{"formula": "a-InGaZnO4 (low density, 5.24 g/cc)", "case": "O atom (bonded to 1 Ga and 2 Zn; 3.89 Å from the defect) at an O vacancy (charge 0; the missing O was bonded to 1 In and 3 Zn; nearest metals Zn at 1.8 Å, In at 1.9 Å, Zn at 2.3 Å and Zn at 2.7 Å)", "xc": "LAK on r2SCAN geometries", "remark": "such values missed their lab check; a learned potential made the glass", "nuclear quadrupole coupling constant C_Q of ¹⁷O [MHz]": 3.95}